Simulation summary

## a-SiO2 (4.1 OH/nm²), reaction O-H* + Ru(EtCp)2 → O-Ru(EtCp)* + EtCpH (Ru(EtCp)2 = bis(ethylcyclopentadienyl)ruthenium) at a full inhibitor layer of CF3COOH (bound by CF3COOH + OH* → C2O2F3* + H2O; 3.4 per nm²), less one molecule per cell,, 1.45 nm² supercell, gas pressure 10 Pa
transition-state theory on rev-vdW-DF2//r²SCAN+rVV10 results
remark: not checked against measurements; one patch of a glass that a learned potential made; the separated products may be too high; the slab has a lower form; with estimated vibrations
Arrhenius desorption energy E_des of the gaseous product, T = 250 °C: 0.73 eV
common logarithm of k_des in s⁻¹ for the volatile product at 250 °C: 10.7